First-principles data

Ca2SnGeO6 [Fm-3m] by DFT (r2SCAN) => V/N 11.6 Å^3/atom